Computed values

- amorphous In-Ga-Zn oxide (In:Ga:Zn = 3:1:1), Zn atom (bonded to 4 O at 1.93 to 2.07 Å), defect-free, quenched sample 5: HSE06 on r²SCAN geometries (remark: such values missed their lab check; a learned potential made the glass) quadrupole coupling C_Q of ⁶⁷Zn -19.4 MHz
- 2H-WSe2 (space group P63/mmc) doped with 2.0×10²¹ cm⁻³ rhenium occupying 12.5% of the tungsten sites, bulk layered crystal, periodic array of neutral dopants, at the undoped r2SCAN+rVV10 lattice, site symmetry mm2, no spin-orbit coupling: HSE06 on r²SCAN+rVV10 geometries (remark: not checked against measurements; another form is close in energy, and other methods may prefer it; its carriers are neither clearly free nor bound) mean energy of the majority-spin Re d level in the conduction band (above the valence band edge) 2.38 eV, bottom of the majority-spin Re d level in the conduction band (above the valence band edge) 2.02 eV, top of the majority-spin Re d level in the conduction band (above the valence band edge) 2.91 eV, filling of the majority-spin Re d level in the conduction band 0.0 %, share on Re of the majority-spin Re d level in the conduction band 35 %
- bare rutile TiO2(110), C atom (in CH3; bonded to 3 H, and to Ti of the surface) of the adsorbed product of the step InMe3 → InMe2* + Me*, coverage 0.87 per nm²: PBEsol ΔSCF on r²SCAN+rVV10 geometries (remark: not checked against measurements; the product may have lower forms) core-level C 1s binding-energy shift (relative to C bonded to 3 H and In in gaseous InMe3) -0.94 eV
- lattice diffusion of Mg in fcc Al: r²SCAN (remark: this method missed its lab check) migration barrier of the pair of substitutional Mg and a vacancy on Al sites 0.72 eV